Calculated properties

HSE06 ΔSCF on r2SCAN geometries run on amorphous InGaZnO4 quenched at 270 K/ps, Ga atom (with a share of the trapped electrons; neighbours O at 1.86, 1.87 and 1.95 Å; nearest metal Zn at 2.64 Å; 1.52 Å from the defect) at an O vacancy (charge 0; the missing O was bonded to 1 In, 2 Ga and 1 Zn; nearest metals Ga at 1.5 Å, Zn at 1.7 Å, Ga at 2.4 Å, In at 2.5 Å and In at 3.5 Å) (remark: not checked against measurements; a learned potential made the glass) finished: core-level Ga 2p binding-energy shift (relative to its element's mean in the defect-free film) = -0.77 eV
HSE06 ΔSCF run on SiO2 on the polar faces of GaN, Ga atom (bonded to 3 N at 1.87 to 1.89 Å; 2.3 Å from the defect's centre; 1.0 Å into the GaN from the interface at the Ga face (0001) of GaN) at an O vacancy (charge +2; 1.2 Å into the amorphous SiO2 from the interface at the Ga face (0001) of GaN) in a stack (remark: atoms' shifts narrowly missed their lab check; one small model of the interface; atoms move off their sites) finished: core-level Ga 2p binding-energy shift (relative to the mean line inside the GaN without the defect) = 1.82 eV
HSE06 ΔSCF on r2SCAN geometries run on amorphous mixed oxide of indium, gallium and zinc in the atomic proportions 1:3:2, Ga atom (with a share of the trapped electrons; neighbours O at 1.85, 1.85 and 1.86 Å; nearest metal In at 2.67 Å; 1.6 Å from the defect) at an O vacancy (charge 0; the missing O was bonded to 2 In, 1 Ga and 1 Zn; nearest metals In at 1.4 Å, Ga at 1.6 Å, In at 2.5 Å, Zn at 2.6 Å and Ga at 3.7 Å) (remark: not checked against measurements; a learned potential made the glass) finished: core-level Ga 2p binding-energy shift (relative to its element's mean in the defect-free film) = -0.52 eV
HSE06 ΔSCF on r2SCAN geometries run on beta-Ga2O3 [C2/m], P on O's site, charge +1, on the O site with 3 Ga at 1.84 to 1.94 Å, atom: Ga with 5 O at 1.87 to 2.38 Å and 1 P at 2.24 Å, 2.2 Å from the defect (remark: such values missed their lab check, which had only other elements) finished: core-level Ga 2p binding-energy shift (relative to the same site in the perfect crystal) = 0.25 eV, core-level Ga 2p binding-energy shift (relative to the mean over Ga's sites in the perfect crystal) = 0.20 eV
r2SCAN ΔSCF run on amorphous mixed oxide of indium, gallium and zinc in the atomic proportions 2:3:1, Ga atom (neighbours O at 1.84, 1.86, 1.87, 1.88 and 2.14 Å; nearest metal Zn at 3.05 Å; 2.36 Å from the defect) at interstitial H (charge +1; as a hydroxyl; nearest metals Ga at 2.4 Å, In at 2.4 Å, Zn at 2.5 Å, Ga at 2.6 Å and Ga at 2.9 Å) (remark: not checked against measurements; a learned potential made the glass; without the cell's charged background, about 0.2 eV higher per unit of positive charge) finished: core-level Ga 2p binding-energy shift (relative to its element's mean in the defect-free film) = 0.11 eV
r2SCAN ΔSCF run on gallium zinc oxide (amorphous, 1 Ga per 2 Zn), Ga atom (neighbours O at 1.83, 1.83, 1.84 and 1.88 Å; nearest metal Zn at 3.06 Å; 2.4 Å from the defect) at interstitial H (charge +1; as a hydroxyl; nearest metals Ga at 2.4 Å, Zn at 2.5 Å, Zn at 2.5 Å, Zn at 2.6 Å and Zn at 2.8 Å) (remark: not checked against measurements; a learned potential made the glass; includes a lasting rearrangement of the glass; without the cell's charged background, about 0.2 eV higher per unit of positive charge) finished: core-level Ga 2p binding-energy shift (relative to its element's mean in the defect-free film) = 0.42 eV
PBEsol ΔSCF on r2SCAN geometries run on gallium(III) nitride (GaN), pair made of a P-for-N substitution and a F-for-N substitution, charge 0, atom: Ga with 2 N at 1.98 to 1.99 Å, 1 P at 2.28 Å, 1 Ga at 2.51 Å and 1 F at 2.56 Å, 2.3 Å from the defect (remark: such values missed their lab check, which had only other elements) finished: core-level Ga 2p binding-energy shift (relative to the perfect crystal) = -0.59 eV
HSE06 ΔSCF on r2SCAN geometries run on amorphous mixed oxide of indium, gallium and zinc in the atomic proportions 5:1:3, Ga atom (neighbours O at 1.89, 1.89, 1.99 and 2.02 Å; H at 1.71 Å; nearest metal In at 3.01 Å; 1.71 Å from the defect) at an O vacancy holding one H (charge +1; as H on metal; the missing O was bonded to 1 Ga and 2 Zn; nearest metals Ga at 1.8 Å, Zn at 2.0 Å, Zn at 2.3 Å, Zn at 2.9 Å and Zn at 3.2 Å) (remark: not checked against measurements; a learned potential made the glass; without the cell's charged background, about 0.2 eV higher per unit of positive charge) finished: core-level Ga 2p binding-energy shift (relative to its element's mean in the defect-free film) = 0.66 eV
HSE06 ΔSCF on r2SCAN geometries run on gallium zinc oxide (amorphous, 2 Ga per 1 Zn), Ga atom (neighbours O at 1.83, 1.84, 1.84 and 1.88 Å; nearest metal Ga at 3.17 Å), quenched structure 2, no defects (remark: not checked against measurements; a learned potential made the glass) finished: core-level Ga 2p binding-energy shift (relative to its element's mean in the defect-free film) = 0.28 eV
LAK ΔSCF on r2SCAN geometries run on amorphous mixed oxide of indium, gallium and zinc in the atomic proportions 1:3:6, Ga atom (with a share of the trapped electrons; neighbours O at 1.82, 1.90 and 1.91 Å; nearest metal Ga at 2.35 Å; 6.42 Å from the defect) at interstitial H (charge -1; as a hydroxyl; nearest metals Zn at 2.3 Å, Zn at 2.4 Å, Ga at 2.4 Å, Zn at 2.7 Å and Zn at 2.9 Å) (remark: not checked against measurements; a learned potential made the glass; metals trap two of the electrons, and in HSE06 such forms are almost never as stable as charge +1; without the cell's charged background, about 0.2 eV higher per unit of positive charge) finished: core-level Ga 2p binding-energy shift (relative to its element's mean in the defect-free film) = -0.38 eV
r2SCAN ΔSCF run on amorphous Ga-Zn oxide (Ga:Zn = 5:1), Ga atom (neighbours O at 1.82, 1.89, 1.91 and 1.92 Å; nearest metal Ga at 3.11 Å; 1.91 Å from the defect) at an O vacancy (charge +2; the missing O was bonded to 4 Ga; nearest metals Ga at 1.9 Å, Ga at 2.1 Å, Ga at 2.2 Å, Ga at 2.4 Å and Ga at 3.6 Å) (remark: not checked against measurements; a learned potential made the glass; without the cell's charged background, about 0.2 eV higher per unit of positive charge) finished: core-level Ga 2p binding-energy shift (relative to its element's mean in the defect-free film) = 0.50 eV
HSE06 ΔSCF on r2SCAN geometries run on zinc-blende GaAs [F-43m], Zn on Ga's site, charge -1, atom: Ga with 4 As at 2.43 to 2.47 Å, 4.0 Å from the defect (remark: such values missed their lab check, which had only other elements; one k-point can split like atoms by about 0.3 eV) finished: core-level Ga 2p binding-energy shift (relative to the perfect crystal) = -0.28 eV
HSE06 ΔSCF on r2SCAN geometries run on amorphous In-Ga-Zn oxide (In:Ga:Zn = 3:1:2), Ga atom (neighbours O at 1.82, 1.82, 1.84 and 1.93 Å; nearest metal Zn at 2.80 Å), defect-free, quenched sample 2 (remark: not checked against measurements; a learned potential made the glass) finished: core-level Ga 2p binding-energy shift (relative to its element's mean in the defect-free film) = -0.20 eV
HSE06 ΔSCF run on commensurately strained Al0.25Ga0.75N on (0001) GaN, Ga atom (bonded to 3 N at 1.86 to 1.87 Å; 2.4 Å from the defect's centre; 1.7 Å into the GaN from the interface at the N face (000-1) of GaN) at an N vacancy (charge +3; 0.9 Å into the GaN from the interface at the N face (000-1) of GaN) in a stack (remark: atoms' shifts narrowly missed their lab check; one small model of the interface; the alloy is an ordered stand-in) finished: core-level Ga 2p binding-energy shift (relative to the mean line inside the GaN without the defect) = 1.89 eV
PBEsol ΔSCF on HSE06 geometries run on polar-oriented GaN with Si3N4 overlayers, Ga atom (bonded to 3 N at 1.87 to 1.89 Å; 2.7 Å from the defect's centre; 1.1 Å into the GaN from the interface at the Ga face (0001) of GaN) at an N vacancy (charge +1; 1.5 Å into the amorphous Si3N4 from the interface at the Ga face (0001) of GaN) in a stack (remark: atoms' shifts narrowly missed their lab check; one small model of the interface; a bond of the stack has broken) finished: core-level Ga 2p binding-energy shift (relative to the mean line inside the GaN without the defect) = 1.12 eV, initial-state part of the Ga 2p shift (relative to the mean line inside the GaN without the defect) = 1.22 eV, final-state (screening) part of the Ga 2p shift (relative to the mean line inside the GaN without the defect) = -0.10 eV
HSE06 ΔSCF on r2SCAN geometries run on amorphous In-Ga-Zn oxide (In:Ga:Zn = 2:1:1), random atom, defect-free (remark: not checked against measurements; a learned potential made the glass) finished: core-level Ga 2p binding-energy shift (relative to its element's mean in the defect-free film, mean over 14 sites) = -0.05 eV, core-level Ga 2p binding-energy shift (relative to its element's mean in the defect-free film, lowest of 14 sites) = -0.34 eV, core-level Ga 2p binding-energy shift (relative to its element's mean in the defect-free film, highest of 14 sites) = 0.43 eV, scatter (1σ) of the core-level Ga 2p binding-energy shift (over 14 sites) = 0.24 eV, core-level Ga 2p binding-energy shift (relative to its element's mean in the defect-free film, mean over the 8 sites where it's bonded to 4 O) = -0.06 eV, core-level Ga 2p binding-energy shift (relative to its element's mean in the defect-free film, mean over the 5 sites where it's bonded to 5 O) = -0.02 eV